First-principles data

orthorhombic TaNb$_{2}$W$_{6}$Al$_{3}$ intermetallic in Immm, orthorhombic was studied in GGA-PBEsol (remark: doubtful: the cell and its end members may not have kept one structure), where its mixing enthalpy with respect to Fm$\bar{3}$m TaW$_{2}$Al and Fm$\bar{3}$m NbW$_{2}$Al equals -1.038 meV atom⁻¹.